DFT (r2SCAN) run on Ti2Pd2Pt5 (C2/m) finished: resistivity times mean free path along worst axis = 19.6 ×10⁻¹⁶ Ω m²